## (100) In1 Sr5 surface [No. 14]
RPBE results
RPBE-calculated nitrogen adsorption energy ΔE_N*: -0.80 eV

## (111) Ca1 Co1 Cu1 Ge2 La1 N2 surface [No. 25]
RPBE results
RPBE-calculated nitrogen adsorption energy ΔE_N*: 0.42 eV